First-principles data

Crystal & Space group & Functional & Result \\
\hline
Cl$_4$LiNaTl$_2$ & Imma & r²SCAN+rVV10 & field gradient Vzz (Na) -0.59 ×10²¹ V/m²; field gradient's asymmetry (Na) 0.18; quadrupole coupling size (Na) 1.48 MHz; highest NQR line (Na) 0.746 MHz; field gradient Vzz (Li) -0.049 ×10²¹ V/m²; field gradient's asymmetry (Li) 0.39 \\
Gd$_2$O$_4$Zn & C2/m & r2SCAN & field gradient Vzz (Zn) -15.4 ×10²¹ V/m²; field gradient's asymmetry (Zn) 0.08; quadrupole coupling size (Zn) 45.6 MHz; highest NQR line (Zn) 13.7 MHz \\
CsF$_{12}$K$_4$Pd$_3$ & Im-3 & r2SCAN & field gradient Vzz (Cs) 0.00 ×10²¹ V/m²; field gradient Vzz (K) 2.06 ×10²¹ V/m²; field gradient's asymmetry (K) 0.00; quadrupole coupling size (K) 3.01 MHz; highest NQR line (K) 1.50 MHz; field gradient Vzz (F) 15.2 ×10²¹ V/m² \\
InPd$_{12}$Sb$_3$ & P4/mmm & r2SCAN & field gradient Vzz (In) 0.88 ×10²¹ V/m²; field gradient's asymmetry (In) 0.00; quadrupole coupling size (In) 16.5 MHz; highest NQR line (In) 2.74 MHz \\
AsCoSc$_4$ & Pnma & r2SCAN & field gradient Vzz (Co) -3.97 ×10²¹ V/m²; field gradient's asymmetry (Co) 0.56; quadrupole coupling size (Co) 40.3 MHz; highest NQR line (Co) 8.35 MHz; field gradient Vzz (As) 2.16 ×10²¹ V/m²; field gradient's asymmetry (As) 0.80 \\
Ga$_2$Nb$_3$ & P4/mbm & r2SCAN & field gradient Vzz (Ga) -3.00 ×10²¹ V/m²; field gradient's asymmetry (Ga) 0.31; quadrupole coupling size (Ga) 12.4 MHz; highest NQR line (Ga) 6.31 MHz \\
BaIrO$_6$Sr$_2$ & P2$_1$/c & r2SCAN & field gradient Vzz (Ba) -14.7 ×10²¹ V/m²; field gradient's asymmetry (Ba) 0.28; quadrupole coupling size (Ba) 84.2 MHz; highest NQR line (Ba) 42.6 MHz; field gradient Vzz (Sr) -6.27 ×10²¹ V/m²; field gradient's asymmetry (Sr) 0.94 \\
KGdP4O12 & P21 & r2SCAN & field gradient Vzz (K) 2.38 ×10²¹ V/m²; field gradient's asymmetry (K) 0.73; quadrupole coupling size (K) 3.47 MHz; highest NQR line (K) 1.88 MHz; field gradient Vzz (Gd) 4.72 ×10²¹ V/m²; field gradient's asymmetry (Gd) 0.73 \\
BaMg2Zr2O7 & I4/mmm & r2SCAN & field gradient Vzz (Ba) -3.97 ×10²¹ V/m²; field gradient's asymmetry (Ba) 0.00; quadrupole coupling size (Ba) 22.7 MHz; highest NQR line (Ba) 11.3 MHz; field gradient Vzz (Mg) 1.10 ×10²¹ V/m²; field gradient's asymmetry (Mg) 0.00 \\
MnO$_6$Pb$_2$Re & I4mm & r²SCAN+U & field gradient Vzz (Re) 4.54 ×10²¹ V/m²; field gradient's asymmetry (Re) 0.00; quadrupole coupling size (Re) 213 MHz; highest NQR line (Re) 63.9 MHz \\
HfPd2 & Cmcm & r2SCAN & field gradient Vzz (Hf) 5.25 ×10²¹ V/m²; field gradient's asymmetry (Hf) 0.38; quadrupole coupling size (Hf) 428 MHz; highest NQR line (Hf) 90.3 MHz \\
CuAu-type BiNa & - & r²SCAN+rVV10 & field gradient Vzz (Na) -0.37 ×10²¹ V/m²; field gradient's asymmetry (Na) 0.00; quadrupole coupling size (Na) 0.921 MHz; highest NQR line (Na) 0.460 MHz; field gradient Vzz (Bi) -77.9 ×10²¹ V/m²; field gradient's asymmetry (Bi) 0.00 \\
CuS$_4$YZr & Imma & r2SCAN & field gradient Vzz (Y) 1.98 ×10²¹ V/m²; field gradient's asymmetry (Y) 0.43; field gradient Vzz (Cu) 0.72 ×10²¹ V/m²; field gradient's asymmetry (Cu) 0.76; quadrupole coupling size (Cu) 3.84 MHz; highest NQR line (Cu) 2.10 MHz \\
AsNb$_2$S$_{10}$ & P2$_1$2$_1$2 & r²SCAN+rVV10 & field gradient Vzz (As) -6.09 ×10²¹ V/m²; field gradient's asymmetry (As) 0.92; quadrupole coupling size (As) 45.8 MHz; highest NQR line (As) 25.9 MHz \\
Ba$_2$FePaS$_5$ & Cmc2$_1$ & r²SCAN+rVV10 & field gradient Vzz (Fe) -6.43 ×10²¹ V/m²; field gradient's asymmetry (Fe) 0.98 \\
Cu$_3$La$_2$Zn & Fmmm & r2SCAN & field gradient Vzz (Zn) 7.60 ×10²¹ V/m²; field gradient's asymmetry (Zn) 0.09; quadrupole coupling size (Zn) 22.4 MHz; highest NQR line (Zn) 6.71 MHz \\
Ba6SeS5 & C2/m & r²SCAN+rVV10 & field gradient Vzz (Se) -0.075 ×10²¹ V/m²; field gradient's asymmetry (Se) 0.46 \\
C$_9$H$_{12}$BNO$_4$ & P2$_1$ & r²SCAN+rVV10 & field gradient Vzz (B) 3.01 ×10²¹ V/m²; field gradient's asymmetry (B) 0.43; quadrupole coupling size (B) 2.96 MHz; highest NQR line (B) 1.52 MHz; field gradient Vzz (N) 2.39 ×10²¹ V/m²; field gradient's asymmetry (N) 0.38 \\
C$_4$Ta$_5$Ti & C2/m & r2SCAN & field gradient Vzz (Ti) 0.34 ×10²¹ V/m²; field gradient's asymmetry (Ti) 1; quadrupole coupling size (Ti) 2.03 MHz; highest NQR line (Ti) 0.388 MHz \\
Ba$_2$CeO$_6$Th & P2$_1$/c & r2SCAN & field gradient Vzz (Th) 8.71 ×10²¹ V/m²; field gradient's asymmetry (Th) 0.77; quadrupole coupling size (Th) 655 MHz; highest NQR line (Th) 180 MHz \\
Y2Sc2BiSb & I4mm & r²SCAN+rVV10 & field gradient Vzz (Sc) -2.55 ×10²¹ V/m²; field gradient's asymmetry (Sc) 0.06; quadrupole coupling size (Sc) 13.5 MHz; highest NQR line (Sc) 2.90 MHz; field gradient Vzz (Bi) 6.78 ×10²¹ V/m²; field gradient's asymmetry (Bi) 0.00 \\
NiZr$_3$ & Cmcm & r2SCAN & field gradient Vzz (Ni) 5.91 ×10²¹ V/m²; field gradient's asymmetry (Ni) 0.10; quadrupole coupling size (Ni) 23.2 MHz; highest NQR line (Ni) 11.6 MHz \\
Ag$_2$Cu$_3$Pd$_6$ & R-3m & r2SCAN & field gradient Vzz (Ag) -2.36 ×10²¹ V/m²; field gradient's asymmetry (Ag) 0.00 \\
Ag$_2$BiCsS$_3$ & P2$_1$/c & r²SCAN+rVV10 & field gradient Vzz (Cs) -8.49 ×10²¹ V/m²; field gradient's asymmetry (Cs) 0.64; quadrupole coupling size (Cs) 0.704 MHz; highest NQR line (Cs) 0.144 MHz; field gradient Vzz (Bi) 4.80 ×10²¹ V/m²; field gradient's asymmetry (Bi) 0.63 \\